{"formula": "amorphous InGaZnO4", "case": "13 O atoms (those within 4 Å of the defect) at an O vacancy (charge 0; the missing O was bonded to 1 Ga and 3 Zn; nearest metals Ga at 1.5 Å, Zn at 1.5 Å, Zn at 2.6 Å, Zn at 2.7 Å and Ga at 3.6 Å)", "xc": "r2SCAN", "remark": "not checked against measurements; a learned potential made the glass", "average initial-state O 1s core-level binding energy shift relative to the same atoms in the defect-free structure [eV]": -0.03}